Task: estimate the GFN1-xTB (tight binding) result for ω-Nb (space group P6/mmm).
Answer: lowest zone-center optical phonon frequency (negative if imaginary) -115.9 1/cm

Q: What does RPBE give for alpha-AlLiO₂ (space group No. 166) (uniaxial [0001] strain of -1%)?
A: The lowest zone-center optical phonon frequency (negative if imaginary) is 230.1 1/cm and the one-third of the trace of the high-frequency dielectric tensor is 3.100.

Q: What does PET-OMat-S (machine-learned potential) give for Ba2BiSbS6 (space group Fm-3m)?
A: The lowest zone-center optical phonon frequency (negative if imaginary) is -105.7 1/cm.

Task: estimate the MACE-MPA-0 (machine-learned potential) result for Co₃Ti₃GeSi₂ (space group No. 174).
Answer: lowest zone-center optical phonon frequency (negative if imaginary) 96.61 1/cm

Task: estimate the GFN1-xTB (tight binding) result for ordered Ge₀.₅Si₀.₅C (space group No. 156) (under biaxial strain of +2.4% in the (11-20) plane).
Answer: lowest zone-center optical phonon frequency (negative if imaginary) 184.0 1/cm

Q: What does MEAM (force field) give for Co₇Mn (space group No. 123)?
A: The lowest zone-center optical phonon frequency (negative if imaginary) is 73.21 1/cm.

Q: What does MACE-MPA-0 (machine-learned potential) give for NbInPb₂O₆ (space group No. 123)?
A: The lowest zone-center optical phonon frequency (negative if imaginary) is -224.3 1/cm.

Task: estimate the PET-OMat-S (machine-learned potential) result for ZnPbCs₂Br₆ (space group No. 25).
Answer: lowest zone-center optical phonon frequency (negative if imaginary) -121.1 1/cm